Calculated properties

With PBE, we obtain for L11 PtCu in R-3m (-2% uniaxial strain along [0001]) a mean transverse strain of 0.529 %.

With optB88-vdW, we obtain for NbSTe in R3m a density of states within about 0.2 eV of the Fermi level of 1.151 states/eV per atom and a mean Fermi velocity of 1.727 10⁵ m/s.

Calculations on Ga2AlP2As in No. 156 (-2% uniaxial strain along [1-100]) with r2SCAN+D3(BJ) yield a computed band gap of 1.6 eV.

With GFN1-xTB (tight binding), we obtain for an atomically thin sheet of NbSSe (+1.5% biaxial strain in its plane) a lowest optical phonon at the zone centre (negative if imaginary) of 135.4 cm⁻¹.

Calculations on ordered Ta0.5Nb0.5As in No. 44 (+1% biaxial strain in the (001) plane) with r2SCAN yield a longest distance from Nb to its first shell of neighbours of 2.641 Å and a strain normal to the (001) plane of -0.908 %.

With PBE, we obtain for ZrCr6Si6 in No. 191 a volume of 13 Å³/atom.

With PBE+U, we obtain for MoVO3F2 in No. 63 a lattice constant a of 3.595 Å, a lattice constant b of 10.42 Å and a lattice constant c of 10.12 Å.

With PBE, we obtain for Mn2Co4SnSb in No. 166 (on the lattice of Mn2Co4GeSb) a density of states within about 0.2 eV of the Fermi level of 0.305 states/eV per atom, a spin polarisation near the Fermi level of 44.44 % and a largest spin moment on one atom of 3.110 μB.